CoNi2Cu (C2/m), +2% biaxial strain in the (001) plane by PBEsol -> net magnetic moment μ 0.69 μB per atom
Fe4S3Te (P4mm) by LDA -> net magnetic moment μ 0.00 μB per atom
Cu2AgCo (P2/m) by PBE -> net magnetic moment μ 0.37 μB per atom
NiCu5O8 (R-3m) by PBEsol -> net magnetic moment μ 0.00 μB per atom
CuCo2P2I2 (F-43m) by PBE -> net magnetic moment μ 0.14 μB per atom
VMoSe4 (Pc) by PBE -> net magnetic moment μ 0.15 μB per atom
NiCoFe2 (P4/mmm) by PBE -> net magnetic moment μ 1.79 μB per atom
NiCoRu (C2/m) by vdW-DF-C09 -> net magnetic moment μ 0.61 μB per atom
VFeP2S6 (C2), at 4 GPa by PBEsol -> net magnetic moment μ 0.10 μB per atom
LiAsCr4O8 (I-4m2) by revPBE -> net magnetic moment μ 0.00 μB per atom
MnTiSr2O6 (Fm-3m) by PBEsol (remark: not the ground state) -> net magnetic moment μ 0.30 μB per atom
VPtSi (P6_3/mmc), under biaxial strain of +1.5% in the (0001) plane by LDA -> net magnetic moment μ 0.06 μB per atom
Mn2MgSe3 (Cmcm) by PBEsol -> net magnetic moment μ 0.00 μB per atom
NiAs2O6 (P-31m) by HSE03 -> net magnetic moment μ 0.22 μB per atom
Gd2SSe2 (P-6m2) by rSCAN -> net magnetic moment μ 2.80 μB per atom
D022 Pd3V (I4/mmm) by PBE -> net magnetic moment μ 0.12 μB per atom
Sr2MnO4 (I4/mmm), +1.12% shear strain between [100] and [001] by LDA -> net magnetic moment μ 0.00 μB per atom
MoCoSc2O6 (C2/m) by PBE (remark: doubtful) -> net magnetic moment μ 0.10 μB per atom
CrAsS4, nanosheet, biaxial in-plane strain ε = +2.25% by r2SCAN (remark: not the ground state) -> net magnetic moment μ 0.50 μB per atom
VZrCSi (R3m) by r2SCAN+D3(BJ) -> net magnetic moment μ 0.19 μB per atom
CoTi (Pm-3m), under biaxial strain of -1.5% in the (001) plane by LDA -> net magnetic moment μ 0.00 μB per atom
MoWFe2Ga4Ge4 (I-42m) by PBE -> net magnetic moment μ 0.40 μB per atom
Sr2Ni2O5 (P4/mmm) by PBE -> net magnetic moment μ 0.33 μB per atom
VWS4 (P-3m1), +2% biaxial strain parallel to (0001), zero out-of-plane strain by PBE+D3(BJ) -> net magnetic moment μ 0.13 μB per atom
NiMnTe2 (R-3m) by PBEsol -> net magnetic moment μ 0.82 μB per atom
AlNiCoIr (F-43m) by PW91 -> net magnetic moment μ 0.55 μB per atom
Ba2CoCuO6 (P-3m1), -1.5% uniaxial strain along [0001] by PBEsol -> net magnetic moment μ 0.00 μB per atom
Fe4P (Pm-3m) by PBEsol -> net magnetic moment μ 1.85 μB per atom
Ni3Pt2Co3 (P-4m2), +2% biaxial strain parallel to (001), zero out-of-plane strain by PBEsol -> net magnetic moment μ 1.03 μB per atom
Cu3Ir3Mn2 (P-4m2), under 15 GPa by PBE -> net magnetic moment μ 0.77 μB per atom
MnTe (Cmc2_1) by RPBE -> net magnetic moment μ 0.00 μB per atom
Cu3Au-type Ni3Mn, under biaxial strain of -0.5% in the (111) plane by PBEsol -> net magnetic moment μ 1.12 μB per atom; vs experiment: unstrained Ni3Mn (Cu3Au type, Pm-3m): saturation moment per atom 1.1 μB (0 K, ordered)